DFT results

Compound & System & Theory & Remark & Vacuum level at the polarization's positive face minus that at its negative face [eV] \\
\hline
polar o-phase (Pca21) Hf0.5Zr0.5O2 (011) film with 16 layers of metal ions and vacuum on both sides & polarization along the c axis, alternating Hf/Zr layers, bare surfaces & PBEsol on r2SCAN+rVV10 geometries & not checked against measurements; unsure, as the film's gap is nearly or fully closed in r2SCAN+rVV10; it may have no barrier to the lower form; only metastable & -3.96 \\